Simulation summary

## c-ZrO2 (111) slab in vacuum (Fm-3m, 3 cation layers), bare slab, symmetry preserved
r²SCAN+rVV10 results
remark: this method missed its lab check; keeps its phase only while its symmetry is held
cation interlayer relaxation Δd_1,2 vs. bulk (counted from the surface inward, top and bottom averaged): -1.2 %

## freestanding (001)-oriented HfO2 thin film 6 cation layers thick, cut from the ferroelectric orthorhombic Pca2_1 phase, polarization axis c, +1.5% applied biaxial strain, adsorbate-free, faces identified by their as-cleaved polarity
r²SCAN+rVV10 results
remark: this method missed its lab check; the film left that phase as it relaxed, and what it became depends on the search
(d_1,2 − d_bulk)/d_bulk for cation planes numbered from the +P face: 4.2 %
(d_2,3 − d_bulk)/d_bulk for cation planes numbered from the +P face: 3.7 %
(d_3,4 − d_bulk)/d_bulk for cation planes numbered from the +P face: 3.4 %
(d_4,5 − d_bulk)/d_bulk for cation planes numbered from the +P face: 3.7 %
(d_5,6 − d_bulk)/d_bulk for cation planes numbered from the +P face: 4.2 %

## a free-standing (100) film of 8 cation layers cut from tetragonal (P42/nmc) Hf0.5Zr0.5O2, indexed on a 3.6 × 3.6 × 5.2 Å cell, Hf and Zr in alternate planes, with 5 H2O taken up on each face per 37 Å² cell
r²SCAN+rVV10 results
remark: not checked against measurements; some molecules are loosely bound and turn easily; sensitive to the arrangement of H
interlayer relaxation between cation layers 1 and 2 relative to the bulk (numbered from the surface with the higher vacuum level): -9.6 %
interlayer relaxation between cation layers 2 and 3 relative to the bulk (numbered from the surface with the higher vacuum level): 6.2 %
interlayer relaxation between cation layers 3 and 4 relative to the bulk (numbered from the surface with the higher vacuum level): -4.5 %
interlayer relaxation between cation layers 4 and 5 relative to the bulk (numbered from the surface with the higher vacuum level): 4.8 %
interlayer relaxation between cation layers 5 and 6 relative to the bulk (numbered from the surface with the higher vacuum level): -6.1 %
interlayer relaxation between cation layers 6 and 7 relative to the bulk (numbered from the surface with the higher vacuum level): 12.2 %